Computed values

Formula, Case, Method, Remark, Barrier height ΔE‡ above the adsorbed pre-reaction complex [eV], Transition-state energy relative to the separated reactants [eV], Activation energy Ea of the reverse reaction from an intermediate [eV]
α-cristobalite SiO₂(101) with 4.9 NH₂ per 100 Å², "etch step (*O)3SiF + HF(g) + NH3(g) → (*O)2SiF2 + *OH + NH3(g) (HF breaking the Si-O back bond, with NH3 as the proton's relay), supercell cross-section 1.63 nm²", RPBE//r²SCAN+rVV10, "r2SCAN+rVV10 missed its lab check on barriers; the surface is metastable, as it has a lower form", 1.19, 0.62, 0.10